Calculated properties

Zr3ZnAl in R-3m
functional: a learned potential, on a structure that the potential relaxed and DFT didn't
MLIP-relaxed volume (no DFT relaxation): 19.56 A^3/atom
energy of formation ΔE_f from a machine-learned interatomic potential at the geometry optimized with that potential rather than DFT: -0.282 eV/atom
MLIP energy above competing phases (MLIP-relaxed structure, no DFT relaxation): 67 meV per atom

CaCu2Si2 in I4/mmm
functional: r2SCAN+rVV10
mass density: 4.66 g/cm^3
decomposition energy ΔE_d (compound minus competing phases): -35 meV per atom
cohesion energy: 4.46 eV/atom
electronic density of states at the Fermi level N(E_F): 0.29 per eV per atom

Zr3AuN in I4/mcm
functional: r2SCAN+rVV10
E_form: -1.11 eV/atom

Ta3SeS5 in P31m
functional: r2SCAN+rVV10
E_form: -1.14 eV/atom

ScCN2H(CN2) in Cm
functional: r2SCAN meta-GGA
mass density: 2.15 g/cm^3
decomposition energy ΔE_d (compound minus competing phases): 106 meV per atom
cohesion energy: 5.64 eV/atom

LaCuGa6 in P4/mmm
functional: r2SCAN meta-GGA
atomic volume: 18.5 A^3/atom

Ca2Cu3O5 in Cmmm
functional: rev-vdW-DF2
E_form: -1.67 eV/atom

TiNbGaC in P63mc
functional: r2SCAN meta-GGA
magnetization M: 0.00 μ_B/atom